{"formula": "Pb₃MgSe₂Te₂", "sg": "No. 166", "case": "neutral lead vacancy (V_Pb) (next to 6 Te), supercell size: 32 atoms", "xc": "PBEsol0", "calculated widest gap near the Fermi level [eV]": 0.889, "calculated gap between filled and empty levels [eV]": 0.482}